BiSbTe<sub>3</sub> (P2/m, No. 10), C-on-Te substitution (CTe), ordered alloy, Wyckoff position 1a, neighbors: 4 Sb + 2 Bi, mean distance 3.21 Å by HSE06 → distance between C and its nearest neighbor Sb in the -2 charge state 2.21 Å, magnitude of the C displacement from its lattice site for defect charge -2 0.82 Å